Simulation summary

1. Er2O2Se in P-3m1, No. 164: DFT (r2SCAN) Fröhlich polaron coupling constant α_h of valence-band holes 1.91, Fröhlich polaron binding energy for holes 100.4 meV, phonon-renormalized hole mass (Fröhlich polaron) 1.152 m_e, mean longitudinal optical phonon energy ħω_LO 51 meV, electronic dielectric constant used for the polaron calculation 5.09, static dielectric constant used in the polaron calculation 13.1
2. Be3MoN4 in P-43m: DFT (r2SCAN) Fröhlich polaron coupling constant α_h of valence-band holes 0.95, Fröhlich polaron binding energy for holes 104.9 meV, phonon-renormalized hole mass (Fröhlich polaron) 1.155 m_e, mean longitudinal optical phonon energy ħω_LO 109 meV, electronic dielectric constant used for the polaron calculation 6.44, static dielectric constant used in the polaron calculation 14.4